DFT results

[r2SCAN+rVV10] bare GaN(10-10), C atom (in C8H13Pt; bonded to 3 C, and to N of the surface) of reacted Pt(MeCp)Me3 (split into C8H13Pt (on Ga and N) and CH3 (on Ga)), coverage 1.01 per nm² (remark: other products may be lower): shortest C–C bond = 1.52 Å, maximum C–C bond length = 1.55 Å, bond length between adsorbate C and surface N = 1.49 Å, height h above the top non-H atom of the adsorbate-free slab = 1.5 Å
[r2SCAN+rVV10] buckled-dimer Si0.5Ge0.5(100)p(2×2) surface without adsorbates, C atom (bonded to 3 C) of intact adsorbed Ru(EtCp)2, coverage 0.82 × 10¹⁴ cm⁻² (remark: one random arrangement of the alloy; partly dissociated, with a bond stretched by over 18%): shortest C–C bond = 1.37 Å, maximum C–C bond length = 1.49 Å, height h above the top non-H atom of the adsorbate-free slab = 2.3 Å
[r2SCAN+rVV10] Pt(111)-(2×2) with 0.25 ML of O in fcc sites, C atom (in C8H10O2Ru; bonded to 3 C and Ru; one of 2 alike) of the adsorbed product of the step Ru(dmbd)(CO)3 → Ru(dmbd)(CO)2* + CO* (dmbd = 2,3-dimethylbutadiene), coverage 0.94 × 10¹⁴ cm⁻² (remark: the program warned about the relaxation's electronic state; the product may have lower forms): shortest C–C bond = 1.43 Å, maximum C–C bond length = 1.50 Å, length of the C–Ru bond = 2.16 Å, height h above the top non-H atom of the adsorbate-free slab = 3.2 Å